DFT results

GeSi5 (P3m1), under biaxial strain of +2.25% in the (0001) plane, other dimensions fixed by PBEsol -> calculated Eg (direct) 0.976 eV
lithium beryllium silicate (C2221) by PBE0@PBE -> calculated Eg (direct) 8.351 eV
Li2GeWO6 (P4/m), on the lattice of Li2PbWO6 by r²SCAN+rVV10 -> calculated Eg (direct) 1.817 eV
Ba2CaMoO6 (Fm-3m), P = 3 GPa by PBE -> calculated Eg (direct) 2.249 eV
rhombohedral LAO, under uniaxial strain of +0.75% in the [11-20] direction by PBEsol -> calculated Eg (direct) 3.739 eV [expt.: unstrained LaAlO3 (perovskite, R-3c): band gap = 5.6 eV]
InAlSb2 (P3m1), +2% [11-20] uniaxial strain, lateral dimensions fixed by GW (G0W0 from PBE) -> calculated Eg (direct) 0.771 eV
gallium tantalate (C2) by HSE06@PBE -> calculated Eg (direct) 5.468 eV
MoW3Se8, 2D form by HSE06@PBE -> calculated Eg (direct) 1.961 eV